Simulation summary

formula	symmetry	case	theory	remark	result
[Co(C2H4NO2)2(H2O)2] in aqueous solution	-	octahedral, quartet, ligand bound by 2 amine N and 2 carboxyl O; ligand, in any protonation state: glycinate	B3LYP-D4/C-PCM with no outer waters	-	largest harmonic vibrational wave number ν̃ 3833 cm^-1
Mo in place of one Si atom 4.4 Å below the Co/Si-terminated CoSi(100) surface	-	-	rev-vdW-DF2	this method missed its lab check on pure metals; the clean slab may be magnetic	Mo-for-Si substitution energy vs. solid molybdenum and silicon 2.01 eV
the reaction cyclo[C(CH2CH3)CH2CH2CHCH]* → EtCpH* + H* on Ni/Si-terminated NiSi(010) (axes b < a < c)	-	EtCpH: 1-ethylcyclopentadiene	rev-vdW-DF2	not checked against measurements	reaction energy with each species adsorbed separately -0.50 eV
HfO2	Pca21	interstitial Al	HSE06	a lower state may be missing; a further charge may be stable; this method missed its lab check	most positive thermodynamically stable charge state 3 e; lower limit of the stable charge states -1 e
the aqueous cleavage of the Si-Si bond of Si(SiH3)(OH)2-SiH3 (a cluster model of silicon) by HO2⁻ (keeping its O-O bond)	-	3 further explicit waters, etchant at 1 mol/L, an alternative to the lowest path found, associative path	r2SCAN-D4/SMD//B3LYP-D4	this method missed its lab check	ΔG‡(25 °C, largest rise from reactants or any earlier minimum) 39.5 kJ/mol
TiN(111) capped by 1 ML O in the next-layer N positions, with one in three O bearing H	-	reaction O-H* + MoO2Br2 → O-MoOBr2(OH)*, simulation cell cross-section 0.93 nm²	RPBE//r2SCAN+rVV10	r2SCAN+rVV10 missed its lab check on barriers; crowded by its periodic images; the adsorbed molecule is an ion	activation barrier relative to the adsorbed state 0.17 eV
CH3CH(CH3)CH3* on Al/Ir-terminated IrAl(110)	-	-	detailed balance with unit sticking on r2SCAN+rVV10//rev-vdW-DF2	the same calculation in rev-vdW-DF2 missed its lab check on binding energies	log10 of the thermal desorption rate constant k_des in s⁻¹ at 200 °C 9.6; log10 of the thermal desorption rate constant k_des in s⁻¹ at 300 °C 10.6; log10 of the thermal desorption rate constant k_des in s⁻¹ at 400 °C 11.2
beta-ZrF4 (100)	-	reaction Zr* + 4 F* + 2 iPrOH(g) → Zr vacancy + ZrF2(OiPr)2(g) + 2 HF(g) at a top Zr atom (originally bonded to 6 F), 1.54 nm^2 surface supercell	ωB97M-V//r2SCAN+rVV10	r2SCAN+rVV10 missed its lab check on which materials etch	overall reaction energy per atom removed 4.21 eV
amorphous In-Ga-Zn oxide (In:Ga:Zn = 1:3:6)	-	In atom (bonded to 5 O; 2.46 Å from the defect) at an O vacancy (charge +2; the missing O was bonded to 1 In, 1 Ga and 1 Zn; nearest metals Ga at 2.3 Å, Zn at 2.4 Å, In at 2.5 Å, Ga at 2.7 Å and Zn at 3.2 Å)	r²SCAN	such values missed their lab check, which had only other elements; a learned potential made the glass	C_Q(¹¹⁵In) -209 MHz; EFG asymmetry parameter η 0.55
HI on Si-terminated CoSi2(111)	-	-	rev-vdW-DF2	some starts fell apart, so it may be short-lived	ΔE_ZPE upon adsorption 0.03 eV; q_Bader(ads) -0.02 e; adsorption-induced work function change at a coverage of one adsorbate per 1.12 nm² -0.18 eV; maximum harmonic vibrational wavenumber of the adsorbate 2077 cm^-1
one tin atom on free-standing graphene with a double vacancy whose 4 edge atoms are replaced by oxygen	-	-	r2SCAN+rVV10	this method missed its lab check	binding strength at the deepest site, measured from the isolated atom (positive if bound) 1.18 eV; E_TS − E_free atom for penetration through the sheet 0.78 eV; formation energy at the most stable site, referenced to bulk Sn 2.21 eV; ΔE_TS for passing through the sheet (ref. bulk Sn) 4.17 eV; energy at the most stable site relative to an adatom on the pristine sheet -0.72 eV; energy change from an adatom on the pristine sheet to the transition state for crossing the sheet 1.24 eV
uncovered (111) face of rhodium	-	surface Rh atom (bonded to 9 Rh, and to N of the adsorbate; 0.1 Å above the adsorbate-free surface's top heavy atom) beside intact adsorbed NH3, adsorption density 1.01 nm⁻²	PBEsol ΔSCF on r2SCAN+rVV10 geometries	-	binding energy E_b of the rhodium 3d5/2 level with respect to the Fermi energy after calibration to one experimental line 307.14 eV; Rh 3d5/2 CLS relative to the substrate component -0.08 eV